Q: What does HSE06 give for AgMnVO4 (space group Pnma)?
A: The sizes of the largest moments within atomic spheres (Mn) is 4.17 μB.